First-principles data

a free-standing (101) film of 8 cation layers cut from polar orthorhombic (Pca21) HfO2, polar axis c, at -3% biaxial strain, bare, faces named by its polarization as cut by r²SCAN+rVV10 (remark: not checked against measurements; the film left that phase as it relaxed, and what it became depends on the search) -> average M–O_2c bond length on the negative polar face 2.03 Å, Bader charge averaged over O atoms bound to 2 cations on the face with negative polarization charge -1.27 e, average M–O_3c bond length on the negative polar face 2.14 Å, Bader charge averaged over O atoms bound to 3 cations on the face with negative polarization charge -1.31 e
substrate-free ZrO2 film 2 cation layers thick, cut parallel to the (001) plane of the monoclinic P21/c crystal, bare by r²SCAN+rVV10 (remark: not checked against measurements; it may have no barrier to the lower form; only metastable) -> mean cation–O bond length for 2-coordinate O at the surface 2.03 Å, Bader partial charge averaged over surface oxygen atoms bridging 2 cations -1.25 e, mean cation–O bond length for 3-coordinate O at the surface 2.10 Å, Bader partial charge averaged over surface oxygen atoms bridging 3 cations -1.33 e, mean cation–O bond length for 4-coordinate O at the surface 2.23 Å, Bader partial charge averaged over surface oxygen atoms bridging 4 cations -1.36 e
unsupported 6-cation-layer Hf0.5Zr0.5O2 (100) slab cleaved from the centrosymmetric orthorhombic Pbcn phase, indexed on a 4.9 × 5.7 × 5.2 Å cell, Hf and Zr in alternate planes, bare by r²SCAN+rVV10 (remark: not checked against measurements) -> mean cation–O bond length for 2-coordinate O at the surface 1.97 Å, Bader partial charge averaged over surface oxygen atoms bridging 2 cations -1.23 e, mean cation–O bond length for 3-coordinate O at the surface 2.08 Å, Bader partial charge averaged over surface oxygen atoms bridging 3 cations -1.32 e